First-principles data

| Compound | Symmetry | Method | Result |
|---|---|---|---|
| orthorhombic SrIrSb2 | No. 63 | r2SCAN+rVV10 | reflectance (450 nm) 42 %; reflectance (550 nm) 43 %; reflectance (633 nm) 43 %; reflectance (650 nm) 43 % |
| PbCoTc2O8 | C2/m | DFT-HSE06 | calculated band gap 0.92 eV |
| tetragonal Ra3SiO5 | No. 140 | DFT-r2SCAN | electron density of states mass 0.32 m_e; effective density of conduction states at 300 K 4.5e+18 per cm³; distance to the next conduction band 0.50 eV; hole mass 1.2 m_e; hole density of states mass 5.9 m_e; effective density of valence states at 300 K 3.6e+20 per cm³ |
| triclinic MgNiCo5O12 | No. 1 | DFT-HSE06 | calculated band gap 2.51 eV |
| triclinic K2Li2GeO4 | No. 2 | DFT-r2SCAN | electrons per atom (filled shells, K 3p) 6.0; band centre from the valence band top (filled shells, K 3p) -12.07 eV; electrons per atom (filled shells, Ge 4s) 0.6; band centre from the valence band top (filled shells, Ge 4s) -5.91 eV; electrons per atom (filled shells, Ge 4p) 1.0; band centre from the valence band top (filled shells, Ge 4p) -3.08 eV |
| monoclinic MgPd8Te2 | No. 12 | DFT-r2SCAN | interband ε2 (0.5 eV) 74; interband ε2 (0.75 eV) 51; interband ε2 (1 eV) 37; interband ε2 (1.25 eV) 34; interband ε2 (1.5 eV) 30; interband ε2 (2 eV) 21 |
| rhombohedral Tl6PoO12 | No. 148 | DFT-r2SCAN | reflectance (450 nm) 20 %; reflectance (550 nm) 22 %; reflectance (633 nm) 21 %; reflectance (650 nm) 21 % |
| triclinic Ag5Au5In | No. 2 | DFT-r2SCAN | nearest neighbours (Ag–In) 2.75 Å; nearest neighbours (Au–In) 2.75 Å; nearest neighbours (Ag–Ag) 2.76 Å; nearest neighbours (Au–Au) 2.76 Å |